Simulation summary

Oxygen at the carbon position in 4H-carborundum (4H, hexagonal C site, charge state +1, 1 unpaired electron) was studied in r²SCAN + T-matrix (remark: not checked against measurements; the defect's scattering is probably a little low; a weak resonance can come from the cell's size; leaves out scattering by the defect's spin or reorientation), where its resonant frequency of phonon–defect scattering equals 6.1 THz.

Within HSE06 (partly with r²SCAN force constants) + T-matrix, interstitial Zn in wurtzite AlN in P63mc (charge +2) (remark: not checked against measurements; the defect's scattering is probably a little low; a weak resonance can come from the cell's size) is found to have a resonant frequency of phonon–defect scattering of 3.0 THz.